Calculated properties

GFN1-xTB (tight binding) predicts that Si5GeC6 in P31m, trigonal has a GeC–SiC mixing energy (P-6m2 endmembers as reference) of -33.20 meV/atom.